DFT results

With r2SCAN molecular dynamics, we obtain for one impact of a neutral 4 eV Xe atom on uncovered Pt(111) substrate (incidence angle 45° from the surface normal, impact parameters 1.69 and 0.41 Å to two top-layer Pt atoms, slab at 0 K) (remark: one trajectory, not a mean) a kinetic energy of all atoms neither sputtered nor reflected at the end of the run (503 fs) of 0.43 eV, a final potential energy gain after 503 fs of 0.49 eV and a dissipated energy E_diss from damping that mimics the surrounding solid (end of run, 503 fs) of 0.33 eV.